Task: estimate the ωB97M-V//ωB97X-D3(BJ) result for the gas-phase dissociation SbH2(OEt)⁻ → SbH(OEt)⁻ + H (remark: not checked against measurements).
Answer: dissociation energy at 0 K 1.53 eV

Q: What does TASK on r2SCAN+rVV10 geometries give for a metal-ferroelectric-metal stack of (111)-oriented Pca2_1 Hf0.5Zr0.5O2 and Au(111) electrodes at zero bias (idealized single-domain stack with sharp interfaces, ordered alloy film of 6 cation planes, its in-plane lattice imposed on cubic close-packed Au, polarization taken as the change from cubic fluorite) (remark: the same calculation in r2SCAN+rVV10 missed its lab check; the electrode is strained by up to 7.2%; an electrode reconstructed; includes any change in the interface's bonding)?
A: The change in the electron barrier on polarization switching (pointing away from the electrode minus toward it) is 0.44 eV.

Task: estimate the CCSD(T)//ωB97X-D3(BJ) result for the gas-phase ion-pair process e⁻ + InH2(OH) → InH2⁺ + OH⁻ + e⁻ (remark: not checked against measurements).
Answer: thermochemical threshold energy at 0 K 8.89 eV

Task: estimate the LAK on r2SCAN geometries result for a Zn atom (neighbours O at 1.94, 1.96 and 2.07 Å; H at 1.62 Å; nearest metal Zn at 2.67 Å; 1.62 Å from the defect) at interstitial H (charge -1; as H on metal; nearest metals Zn at 1.6 Å, Zn at 1.7 Å, Ga at 2.7 Å, In at 2.9 Å and In at 3.3 Å) in amorphous InGaZnO4 generated with a cooling rate of 3 K/ps (remark: such values missed their lab check; a learned potential made the glass; usually not the lowest form at this charge).
Answer: quadrupole coupling C_Q of ⁶⁷Zn 27.3 MHz and field-gradient asymmetry η 0.81

Q: What does CCSD(T)//PBE0-D3(BJ) give for the gas-phase reaction TeCl(NEt2) → TeCl + NEt2 (remark: not checked against measurements; spin-orbit coupling is treated only roughly)?
A: The bond dissociation enthalpy at 298 K is 199.2 kJ/mol.

Task: estimate the r2SCAN result for a Ga atom (with a share of the trapped electrons; neighbours O at 1.88, 1.96 and 1.99 Å; nearest metal Ga at 2.41 Å; 1.9 Å from the defect) at an O vacancy holding one H (charge -1; as H on metal; the missing O was bonded to 3 Ga; nearest metals Ga at 1.7 Å, Ga at 1.9 Å, Ga at 2.3 Å, Ga at 3.4 Å and Ga at 3.6 Å) in amorphous Ga2O3 (remark: not checked against measurements; a learned potential made the glass; metals trap two of the electrons, and in HSE06 such forms are almost never as stable as charge +1; without the cell's charged background, about 0.2 eV higher per unit of positive charge; with the core hole its sign may differ).
Answer: initial-state Ga 1s binding-energy shift (relative to its element's mean in the defect-free film) -0.11 eV and initial-state Ga 1s binding-energy shift (relative to the same atom without the defect) -0.46 eV

Task: estimate the ωB97M-V//ωB97X-D3(BJ) result for the gas-phase dissociation Ta(NtBu)(NH2)⁻ → Ta(NH2)⁻ + NtBu (remark: not checked against measurements).
Answer: dissociation energy at 0 K 6.38 eV

Q: What does PBEsol on rescaled r2SCAN geometries give for interstitial H in MoP [P-6m2] (under 1 bar of H2, if no compound forms) (remark: not checked against measurements)?
A: The log10 of the solubility in H atoms per host atom (100 °C) is -9.3, the log10 of the solubility in H atoms per host atom (400 °C) is -6.9 and the log10 of the solubility in H atoms per host atom (800 °C) is -5.7.

Q: What does r2SCAN+rVV10 give for single Ir atom on freestanding pristine monolayer ZrS2 in the 1T phase (remark: not checked against measurements; may not be converged)?
A: The barrier to pass through the sheet from where it lands is 2.03 eV.

Q: What does rev-vdW-DF2 give for solid Hf(acac)3(OiPr) (molecular crystal, space group Pna21, 4 formula units per primitive cell, hypothetical packing copied from the Zr analogue) (remark: this method missed its lab check on differences between like compounds; this functional's sublimation energies depend on the pseudopotentials)?
A: The static sublimation energy (no vibrations) is 149.9 kJ/mol, the sublimation enthalpy at 298 K (estimated as the static energy minus 2RT) is 145.0 kJ/mol, the energy to separate the crystal into unrelaxed molecules is 165.0 kJ/mol and the energy change of a free molecule on relaxing from its shape in the crystal is -15.1 kJ/mol.

Task: estimate the RPBE on r2SCAN+rVV10 geometries result for one Re atom on free-standing pristine monolayer 1T-ZrS2 (remark: not checked against measurements).
Answer: barrier to pass through the sheet from where it lands 1.51 eV

Q: What does ωB97M-V//r2SCAN+rVV10 give for the reaction [C2H5O]* + MoO2Cl2 → Cl* + [C2H5O]MoO2Cl at a full inhibitor layer of ethanol (bound by EtOH + OH* → C2H5O* + H2O; 4.5 per nm²) on hydroxylated m-ZrO2(-111), bridging OH coverage 4.5 nm⁻² (simulation cell cross-section 1.33 nm²) (remark: not checked against measurements; other bonds change too)?
A: The reaction energy (from the separated reactants to the separated products) is -0.02 eV.

Task: estimate the rev-vdW-DF2 result for SiN adsorption on Si-terminated MnP-type RhSi(011), axes ordered b < a < c (remark: this method missed its lab check).
Answer: formation energy (against NH3(g), SiH4(g) and H2(g)) 0.15 eV

Task: estimate the r2SCAN + a Boltzmann size-effect model result for L12 NbZn3 [Pm-3m] (single-crystalline, specularity parameter p = 0, average over crystal orientations) (remark: not checked against measurements; its bulk resistivity comes from a calculation that missed its lab check).
Answer: thin-film resistivity at 295 K (5 nm thick) 25.5 μΩ cm, thin-film resistivity at 295 K (10 nm thick) 18.7 μΩ cm, thin-film resistivity at 295 K (20 nm thick) 15.1 μΩ cm and thin-film resistivity at 295 K (50 nm thick) 12.8 μΩ cm

Task: estimate the LAK result for InTaS2 [P6_3/mmc] (r2SCAN lattice parameters and atomic positions) (remark: without dispersion, so weakly bound layers or chains may lie too far apart).
Answer: mean Fermi velocity 5.49 ×10⁵ m/s

Task: estimate the PBE0-D3(BJ)/SMD//B3LYP-D4 result for the aqueous silicon nitride etch step in which water breaks the Si-N bond of the model cluster Si(OH)3-NHSiH3 with the help of ethylene diamine (with 3 extra explicit water molecules and 1 M etchant, via an associative route other than the lowest route identified) (remark: this method missed its lab check; ωB97M-V's Si-N barriers are far below those from measured etch rates).
Answer: Gibbs energy barrier at 25 °C (largest rise from the reactants or any minimum reached first) 68.7 kJ/mol

Task: estimate the HSE06 + Boltzmann transport with a constant mean free path result for PbTa3S6 [P6_3/mcm] (r2SCAN lattice parameters and atomic positions) (remark: not checked against measurements).
Answer: transverse orbital magnetoresistance Δρ/ρ (averaged over three axes, with field times mean free path at 100 T nm) 1.7 %, transverse orbital magnetoresistance Δρ/ρ (averaged over three axes, with field times mean free path at 1000 T nm) 37 %, longitudinal orbital magnetoresistance Δρ/ρ (averaged over three axes, with field times mean free path at 100 T nm) 0.052 % and longitudinal orbital magnetoresistance Δρ/ρ (averaged over three axes, with field times mean free path at 1000 T nm) 0.34 %

Q: What does scalar-relativistic r2SCAN give for an isolated pair of neutral Se and Xe atoms (lowest electronic state found, the interaction energy over the bare nuclei's repulsion) (remark: not checked against measurements)?
A: The screening function (1.3 Å apart) is 0.00351, the screening function (1.4 Å apart) is 0.00258, the screening function (1.5 Å apart) is 0.00188, the screening function (1.6 Å apart) is 0.00134, the screening function (1.8 Å apart) is 0.000659 and the screening function (2 Å apart) is 0.000306.

Q: What does r2SCAN give for wurtzite GaN with 16.7% Sc on the cation sublattice, the Sc atoms occupying only every other basal plane (variable-cell relaxation to zero stress, Ga40Sc8N48 supercell)?
A: The lattice constant a is 3.241 Å and the lattice constant c is 5.216 Å.

Task: estimate the B2GP-PLYP-D3(BJ)//ωB97X-D3(BJ) result for the F⁻ + CHFI⁺ ion-pair channel of gas-phase CHF2I under electron impact (remark: not checked against measurements).
Answer: thermochemical threshold energy at 0 K 9.58 eV

Task: estimate the scalar-relativistic r2SCAN result for an isolated pair of neutral Na and Sc atoms (lowest electronic state found, spin-unrestricted).
Answer: expectation value of S² (0.125 Å apart) 2.00, expectation value of S² (0.15 Å apart) 2.00, expectation value of S² (0.2 Å apart) 0.63, expectation value of S² (0.25 Å apart) 0.00, expectation value of S² (0.3 Å apart) 0.00 and expectation value of S² (0.35 Å apart) 0.00

Task: estimate the PBEsol (partly with r2SCAN force constants) + T-matrix and Boltzmann transport result for a Li interstitial in silicon-I (BTE-RTA, T = 300 K, q = +1, n_def = 1e20 cm⁻³, carrier-phonon scattering not included) (remark: the same calculation in r2SCAN missed its lab check on dopants that give free carriers).
Answer: phonon frequency (below which 50% of the heat is carried) 2.1 THz and phonon mean free path (below which 50% of the heat is carried) 880 nm

Q: What does r2SCAN+rVV10 give for a lone Ir ad-atom on Mo(211) (remark: the program warned about an electronic state; the slab's magnetism may be an artefact)?
A: The energy change on exchange with a surface atom is 0.518 eV.

Task: estimate the r2SCAN+rVV10 result for the reaction Si-C + HF → Si-F + H-C of one molecule with one Si-C bond in amorphous SiOCN network in which 11% of the atoms are hydrogen (simulation cell Si40O40N18C10H14) (post-reaction structure, single representative site, starting from Si-C length 1.84 Å, attacked Si coordination 1 O + 3 C, leaving C coordination 2 H + 2 Si, angles at C of 105, 109 and 114 deg to the bond) (remark: the glass is a bond-switching model).
Answer: Bader charge of the attacked Si 2.98 e, Bader charge of the leaving C -0.69 e, Bader charge of the molecule's F -0.87 e and Bader charge of the transferred H 0.01 e